DFT results

Formula	Symmetry	System	Theory	Remark	Tensile Cauchy stress σ at a strain of 15% [GPa]	Tensile Cauchy stress σ at a strain of 17.5% [GPa]	Tensile Cauchy stress σ at a strain of 20% [GPa]
Ru	No. 194	ordered substitutional alloy with Li occupying 1/16 of the Ru sites, P-6m2 Ru15Li cell, zero net charge, [0001] tensile loading, transverse and shear stresses relaxed	r2SCAN	run without spin, though a magnetic state lies lower at the highest stress	31.1	30.6	29.5